Hf0.5Zr0.5O2 (polar orthorhombic Pca2₁) doped with Y on 6.25% of the cation sublattice and charge-balanced by vacancies on 1.56% of O sites, coherently strained (111) film, 0% biaxial, disorder represented by one Hf15Zr15Y2O63 quasirandom cell, single ferroelectric domain, 1-axis long, 3-axis parallel to the fluorite-referenced polarization by r2SCAN (remark: not checked against measurements) => stiffness coefficient C11 355 GPa, stiffness coefficient C22 386 GPa, stiffness coefficient C33 385 GPa, stiffness coefficient C23 127 GPa, stiffness coefficient C13 108 GPa, stiffness coefficient C12 140 GPa
the reaction H2* → 2 H* on Rh(111) precovered with 4.0 Cl per nm², 1.01 nm² cell by rev-vdW-DF2 => r‡(H–H), breaking bond 1.19 Å, magnitude of the TS imaginary frequency with the slab atoms held fixed 704 cm-1, net QTAIM charge on the adsorbate in the transition state 0.01 e
zinc oxide, Ti substituting for Zn (TiZn), chemical potentials referenced to the elemental phases by HSE06 (remark: a hybrid suits this metal reservoir poorly; not checked against measurements) => formation energy for E_F in the middle of the band gap -5.26 eV, most stable charge state with the Fermi level at midgap 2 e, E_form at the VBM (q = +2) -7.80 eV
crystalline GaAs (F-43m) containing 6.25 Zn_Ga impurities per hundred Ga sites (1.4×10²¹ cm⁻³), periodic dopants in the neutral charge state, lattice vectors of the r2SCAN-relaxed undoped host, spin-orbit effects omitted by LAK on r2SCAN geometries (remark: the same calculation in HSE06 missed its lab check) => computed doping-induced change in the separation of the host-like conduction and valence band edges -0.020 eV